Calculated properties

Q: What does PET-OMat-S (machine-learned potential) give for CaHfSb$_{2}$ [R-3m]?
A: The formation energy from the elements is -0.71 eV/atom.